DFT results

formula; space group; case; method; ionization energy [eV]
Mn3WO6; R-3; (11-20) surface, ending in half a plane of Mn over 2 O, from the bulk band edges; r2SCAN+U; 4.26
La4N2S3; Pnnm; (100) surface, ending in half a plane of S over N, from the bulk band edges; HSE; 5.07